Simulation summary

At the r2SCAN+D4 level, Ag4C2SO5 in Pm, no. 6 (remark: doubtful: the cell and its end members may not have kept one structure) shows an energy of mixing from Ag2CO3 and Ag2CS3 in the P21/m structure of 2.597 meV/atom.